Calculated properties

[PBEsol + Landauer transport] Cu at the Σ = 5 (310)[001] symmetric tilt grain boundary in bcc W, W-site substitution, solute areal density 1.26 nm⁻² (remark: the same calculation in r2SCAN missed its lab check on pure metals' clean boundaries; may not be converged): specific resistance added to the clean boundary's = 0.14 fΩ m², specific resistance = 1.16 fΩ m², mean electron reflection probability = 52.6 %, Landauer conductance per area = 0.4514 ×10¹⁵ S/m²
[PBEsol + Landauer transport] Mo-doped Σ5 (210)[001] symmetric tilt grain boundary in fcc Cu, Cu-site substitution, solute areal density 7.0 nm⁻² (remark: the same calculation in r2SCAN missed its lab check on pure metals' clean boundaries; may not be converged): specific resistance added to the clean boundary's = 0.893 fΩ m², specific resistance = 1.03 fΩ m², mean electron reflection probability = 54.5 %, Landauer conductance per area = 0.5282 ×10¹⁵ S/m²
[LAK + Landauer transport] Ta at the Σ5 CSL twist boundary on the (001) plane of fcc Ir, Ir-site substitution, solute areal density 1.35 nm⁻² (remark: the same calculation in r2SCAN missed its lab check on pure metals' clean boundaries; may not be converged): specific resistance added to the clean boundary's = 0.076 fΩ m², specific resistance = 0.699 fΩ m², mean electron reflection probability = 58.2 %, Landauer conductance per area = 0.8324 ×10¹⁵ S/m²
[r2SCAN + Landauer transport] Ti substituting for Sc at the Σ11 (113)[1-10] symmetric tilt grain boundary in L12 Al3Sc, 1.81 solute atoms per nm² (remark: this method missed its lab check on pure metals' clean boundaries; may not be converged): specific resistance added to the clean boundary's = -0.060 fΩ m², specific resistance = 1.68 fΩ m², mean electron reflection probability = 49.0 %, Landauer conductance per area = 0.2919 ×10¹⁵ S/m²
[PBEsol + Landauer transport] Co substituting for Al at the Σ5 (210)[001] symmetric tilt grain boundary in CsCl-type NiAl, 5.45 solute atoms per nm² (remark: the same calculation in r2SCAN missed its lab check on pure metals' clean boundaries; what a magnetic solute adds depends strongly on the functional; may not be converged): specific resistance added to the clean boundary's = 0.418 fΩ m², specific resistance = 1.20 fΩ m², mean electron reflection probability = 55.1 %, Landauer conductance per area = 0.4590 ×10¹⁵ S/m²
[PBEsol + Landauer transport] Zn at the Σ13(510)[001] symmetric tilt GB in bcc Mo, Mo-site substitution, solute areal density 3.95 nm⁻² (remark: the same calculation in r2SCAN missed its lab check on pure metals' clean boundaries; the solute changed the boundary's structure; may not be converged): specific resistance added to the clean boundary's = 0.278 fΩ m², specific resistance = 0.838 fΩ m², mean electron reflection probability = 51.6 %, Landauer conductance per area = 0.6156 ×10¹⁵ S/m²
[LAK + Landauer transport] Zn-doped Σ5 (310)[001] symmetric tilt grain boundary in fcc Rh, Rh-site substitution, solute areal density 1.09 nm⁻² (remark: the same calculation in r2SCAN missed its lab check on pure metals' clean boundaries; may not be converged): specific resistance added to the clean boundary's = 0.030 fΩ m², specific resistance = 0.532 fΩ m², mean electron reflection probability = 55.9 %, Landauer conductance per area = 1.050 ×10¹⁵ S/m²
[LAK + Landauer transport] Mg-for-Ni substitution at the (011) twin boundary of MnP-structure NiSi, with 3.01 solute atoms per square nanometre (remark: the same calculation in r2SCAN missed its lab check on pure metals' clean boundaries; the solute changed the boundary's structure; may not be converged): specific resistance added to the clean boundary's = 0.23 fΩ m², specific resistance = 2.11 fΩ m², mean electron reflection probability = 54.1 %, Landauer conductance per area = 0.2562 ×10¹⁵ S/m²